Calculated properties

Crystal	Symmetry	Case	Theory	Remark	Apparent carrier density from the size of the mean Hall coefficient at 295 K [×10²² cm⁻³]	Hall mobility at 295 K per nm of mean free path [cm²/(V s)]
Pt5HgP	P4/mmm	r2SCAN-relaxed structure	PBEsol + Boltzmann transport with a constant mean free path	the same calculation in r2SCAN missed its lab check	1.55	2.66
CuAl2-type Zr2Rh	-	r2SCAN-relaxed structure	HSE06 + Boltzmann transport with a constant mean free path	the same calculation in r2SCAN missed its lab check; the lattice has imaginary phonons at 295 K in one or more functionals	12.8	0.429
Zr4CuP	P4/mcc	r2SCAN-relaxed structure	PBEsol + Boltzmann transport with a constant mean free path	the same calculation in r2SCAN missed its lab check	4.32	0.881
HfPtGa	P-62c	r2SCAN structure	HSE06 + Boltzmann transport with a constant mean free path	the same calculation in r2SCAN missed its lab check; so anisotropic that a polycrystal's value can lie far from the mean	0.504	2.66
tetragonal lanthanum dicarbide	-	r2SCAN-relaxed structure	r2SCAN + Boltzmann transport with a constant mean free path	this method missed its lab check	2.28	2.17
Ir3Sn7	Im-3m	r2SCAN structure	r2SCAN with spin–orbit coupling + Boltzmann transport with a constant mean free path	the same calculation in r2SCAN missed its lab check	0.0731	8.95
Ti5Ge3	P63/mcm	r2SCAN-relaxed structure	LAK + Boltzmann transport with a constant mean free path	the same calculation in r2SCAN missed its lab check	9.50	0.277
TaH2	Fm-3m	r2SCAN structure	LAK + Boltzmann transport with a constant mean free path	the same calculation in r2SCAN missed its lab check	3.65	2.38
La6Ge3I5	C2/m	crystal structure from r²SCAN, cell edges b, c, a in order of increasing length	PBEsol + Boltzmann transport with a constant mean free path	the same calculation in r2SCAN missed its lab check; without dispersion, so weakly bound layers or chains may lie too far apart; so anisotropic that a polycrystal's value can lie far from the mean	0.222	4.02
Li2AgAl	F-43m	r2SCAN-relaxed structure	LAK + Boltzmann transport with a constant mean free path	the same calculation in r2SCAN missed its lab check	9.99	0.705
LiCu2Sn	P63/mmc	r2SCAN-relaxed structure	LAK + Boltzmann transport with a constant mean free path	the same calculation in r2SCAN missed its lab check	2.50	1.86
BaCuBi	P63/mmc	r2SCAN-relaxed structure	LAK + Boltzmann transport with a constant mean free path	the same calculation in r2SCAN missed its lab check; without dispersion, so weakly bound layers or chains may lie too far apart; its Fermi surface is small, so slight doping could change this greatly; it has a gap, or nearly one, in some functional, so may be no metal; so anisotropic that a polycrystal's value can lie far from the mean	0.00802	5.95